First-principles data

hexagonal MnGe(11-23) surface (space group P6_3/mmc, #194) by DFT-r2SCAN => WF 4.27 eV
hexagonal NiBe2 (space group P6_3/mmc, #194) by DFT-r2SCAN => ρ_calc 5.14 g/cm^3, E_compound − E_competing phases 32 meV atom⁻¹, cohesive energy of the solid 4.40 eV atom⁻¹, DOS at E_F 0.34 per eV per atom
tetragonal Ca3Ti3Cu4 (space group P4/mmm, #123) by DFT-r2SCAN => ρ_calc 4.29 g/cm^3, E_compound − E_competing phases 163 meV atom⁻¹, cohesive energy of the solid 3.54 eV atom⁻¹, DOS at E_F 0.69 per eV per atom
tetragonal CrGe3 (space group P4_2/mnm, #136) by DFT-r2SCAN => largest atomic magnetic moment 0.79 μ_B, magnetization 0.00 T, absolute spin polarisation at the Fermi level 0.00 %, energy change from FM to the most stable non-FM ordering -15 meV per magnetic atom